crystal & symmetry & case & functional & O p contribution to the monolayer valence band maximum [%] & Al s contribution to the monolayer conduction band minimum [%] & Al p-orbital character of the CBM in the freestanding monolayer [%] & Cl s contribution to the monolayer conduction band minimum [%] & Cl p-orbital character of the CBM in the freestanding monolayer [%] & O s contribution to the monolayer conduction band minimum [%] \\
\hline
AlClO & Pmmn, No. 59 & orbitals: Al Cl O & r²SCAN+D4 & 0.0 & 55 & 2 & 9 & 10 & 13 \\